Computed values

gas-phase reaction SiMeCl3 + H2O → SiMeCl2(OH) + HCl
functional: PBE0-D3(BJ)
remark: not checked against measurements; the barrier from the reactants' complex may be much higher
activation enthalpy at 298 K (one step, from separated reactants): 71.3 kJ/mol
activation entropy at 298 K and 1 bar (one step, from separated reactants): -146 J/(mol K)

the gas-phase reaction Mg(Me-amd)2 + H2O → Mg(OH)(Me-amd) + HMe-amd, Me-amd: N,N'-dimethylacetamidinato
functional: ωB97M(2)//PBE0-D3(BJ)
remark: not checked against measurements; the saddle lies below the separated products; the reactants first form a complex; the barrier from the reactants' complex may be much higher
activation enthalpy at 298 K (one step, from separated reactants): -42.0 kJ/mol

the gas-phase reaction Al(CH3CH(CH2)CH3)F2 → Al(CH3)F2 + CH3CHCH2
functional: ωB97M(2)//PBE0-D3(BJ)
remark: the same calculation in ωB97M-V missed its lab check on main-group barriers
activation enthalpy at 298 K (one step): 162.0 kJ/mol

the gas-phase reaction Sc(NEtMe)3 → ScH(NEtMe)2 + MeN=CHMe
functional: PBE0-D3(BJ)
remark: not checked against measurements; the saddle lies below the separated products
activation enthalpy at 298 K (one step): 92.5 kJ/mol
activation entropy at 298 K and 1 bar (one step): -5 J/(mol K)

gas-phase reaction TeH(NMe2) → Te + HNMe2
functional: ωB97M-V//PBE0-D3(BJ)
remark: not checked against measurements; the products need a change of spin
activation enthalpy at 298 K (one step): 140.9 kJ/mol
Gibbs energy of activation at 298 K and 1 bar (one step): 142 kJ/mol
Gibbs energy of activation at 500 K and 1 bar (one step): 144 kJ/mol
Gibbs energy of activation at 700 K and 1 bar (one step): 145 kJ/mol

bimolecular gas-phase exchange Ir(CH2CHCH2)(CO)3 + AlH3 → IrH(CO)3 + AlH2(CH2CHCH2)
functional: PBE0-D3(BJ)//ωB97X-D3(BJ)
remark: not checked against measurements
activation enthalpy at 298 K (from separated reactants, singlet path): 1.2 kJ/mol

bimolecular gas-phase exchange SiH2I2 + Al(CH3)3 → SiHI2CH3 + AlH(CH3)2
functional: PBE0-D3(BJ)//ωB97X-D3(BJ)
remark: not checked against measurements
activation enthalpy at 298 K (from separated reactants, singlet path): 45.8 kJ/mol

gas-phase reaction Al(CH3)3 + HOSiH2OSiH2OH → Al(OSiH2OSiH2OH)(CH3)2 + CH4, second reactant: a molecular model of a pair of neighbouring silanols; surface modeled: silica
functional: CCSD(T)//ωB97X-D3(BJ)
remark: not checked against measurements; a proton relay through the neighboring OH wasn't searched, and can be far lower
activation enthalpy at 298 K (from separated reactants, singlet path): -26.1 kJ/mol

MoCl4 + HI → MoCl3I + HCl (gas-phase protonolysis)
functional: r2SCAN-D4//ωB97X-D3(BJ)
remark: the same calculation in ωB97M-V missed its lab check on activation energies
activation enthalpy at 298 K (from separated reactants, triplet path): 53.4 kJ/mol

gas-phase reaction SiF3(NEtMe) → SiF3(NHMe) + C2H4
functional: ωB97M(2)//PBE0-D3(BJ)
remark: not checked against measurements
activation enthalpy at 298 K (one step): 314.7 kJ/mol

the gas-phase ligand exchange HfI4 + SiH2Cl2 → HfClI3 + SiH2ClI
functional: PBE0-D3(BJ)//ωB97X-D3(BJ)
remark: not checked against measurements
activation enthalpy at 298 K (from separated reactants, singlet path): 68.4 kJ/mol

gas-phase reaction Sc(N(CH3)2)3 → ScH(N(CH3)2)2 + CH3NCH2
functional: PBE0-D3(BJ)
remark: the same calculation in ωB97M-V missed its lab check on main-group barriers; the saddle lies below the separated products
activation enthalpy at 298 K (one step): 115.7 kJ/mol
activation entropy at 298 K and 1 bar (one step): 7 J/(mol K)

gas-phase reaction between SiCl(CH3)3 and atomic H yielding Si(CH3)3 and HCl by abstraction
functional: CCSD(T)//ωB97X-D3(BJ)
remark: the same calculation in ωB97M-V missed its lab check on activation energies
activation enthalpy at 298 K (from separated reactants, doublet path): 85.6 kJ/mol

the gas-phase reaction Si(OH)(OtBu)3 + H2O → Si(OH)2(OtBu)2 + tBuOH
functional: PBE0-D3(BJ)
remark: not checked against measurements; the barrier from the reactants' complex may be much higher
activation enthalpy at 298 K (one step, from separated reactants): 101.2 kJ/mol
activation entropy at 298 K and 1 bar (one step, from separated reactants): -176 J/(mol K)

gas-phase oxidative addition of NH3 to Rh(acac) giving RhH(acac)(NH2), acac: acetylacetonate
functional: ωB97M-V//ωB97X-D3(BJ)
remark: this method missed its lab check on activation energies; a ground state's spin is unsure
activation enthalpy at 298 K (from separated reactants, singlet path): 3.0 kJ/mol

gas-phase reaction Al(N(CH3)2)2(Me-amd) → AlH(N(CH3)2)(Me-amd) + CH3NCH2, Me-amd: N,N'-dimethylacetamidinate
functional: ωB97M(2)//PBE0-D3(BJ)
remark: the same calculation in ωB97M-V missed its lab check on main-group barriers
activation enthalpy at 298 K (one step): 214.2 kJ/mol